BaSrCa2Ni (P4/mmm) / r²SCAN / slope of ln(magnetic moment) vs. ln(volume) 0.78 / bulk modulus (K) 20.5 GPa
Pd4Cu (I4/mmm) / r²SCAN / slope of ln(magnetic moment) vs. ln(volume) 2.02 / bulk modulus (K) 179 GPa
C15 HfFe2 (Fd-3m) / r²SCAN / slope of ln(magnetic moment) vs. ln(volume) 1.10 / bulk modulus (K) 157 GPa
V2WSi6 (C222) / r²SCAN / slope of ln(magnetic moment) vs. ln(volume) 21.3 / bulk modulus (K) 199 GPa
Ba4Ni (Fdd2) / r²SCAN / slope of ln(magnetic moment) vs. ln(volume) 0.26 / bulk modulus (K) 10.6 GPa
NbFe2B2 (I4/mmm) / r²SCAN / slope of ln(magnetic moment) vs. ln(volume) 1.56 / bulk modulus (K) 240 GPa
ScMnPt2 (P4/mmm) / r²SCAN / slope of ln(magnetic moment) vs. ln(volume) 0.43 / bulk modulus (K) 163 GPa
Mn3Ga4 (C2/m) / r²SCAN / slope of ln(magnetic moment) vs. ln(volume) 1.02 / bulk modulus (K) 79.0 GPa